Task: estimate the r2SCAN result for Cu6Ge(11-23) (#166).
Answer: work function 4.67 eV